First-principles data

compound; space group; functional; bulk modulus B [GPa]; measured
cubic As6 Ir7 Lu4; Im-3m; r²SCAN; 178; -
tetragonal Cu4 Ge1 O4; I4₁/a; r2SCAN+U; 43; -
orthorhombic Ag4 Cd1 Sn1; Amm2; r²SCAN; 85; -
tetragonal Be1 Ge1 In2 N4; I-4; r2SCAN+rVV10; 172; -
rhombohedral In2 S4 Zn1; R3m; r2SCAN+rVV10; 52; -
rhombohedral As1 Cd2 In1 Mg2 Se4; R3m; r²SCAN; 52; -
monoclinic Ba1 Ge1 Mg3 N4; Cm; r²SCAN; 113; -
cubic Tc2 V1 W1; Fm-3m; PBEsol; 303; -
monoclinic O5 V2; C2/m; r2SCAN+U+rVV10; 59; O5 V2 (Pmmn): bulk modulus = 50 GPa
hexagonal C6 Ge1 La2 Zn1; P-6m2; PBEsol; 135; -
cubic Hg1 Mg3 Po4; P-43m; r2SCAN+rVV10; 34; -
Sc3SbTe2; Immm; r2SCAN+rVV10; 69; -
orthorhombic H1 In1 O2; Pmn2₁; r2SCAN+rVV10; 139; -
monoclinic Bi1 Tl1; P2₁/m; r²SCAN; 30; -
tetragonal N11 Si6 Y3; P4bm; r²SCAN; 153; -
trigonal Ga4 Ge3 Se4 Si1; P-3m1; r2SCAN+D4; 37; -
Ni7GeO12; C2; r2SCAN+U; 152; -
monoclinic CoGe; C2/m; PBEsol; 172; -
Nb4Tc4H; P4/mmm; r²SCAN; 249; -
triclinic O11 Ti6; P1; r2SCAN+U; 193; -
hexagonal O3 W1; P6; r2SCAN+U; 49; O3 W1 (P21/c): bulk modulus = 27 GPa
corundum-type Ti₂O₃; -; PBEsol; 232; bulk modulus = 207.6 GPa (adiabatic)
monoclinic As1 Te2; P2₁/c; r2SCAN+rVV10; 18; -
tetragonal C1 Co1 Y1; P4₂/mmc; r²SCAN; 136; -